{"formula": "SrLaAuGe", "sg": "F-43m", "xc": "DFT-PBEsol", "V/N [Å^3/atom]": 26.2}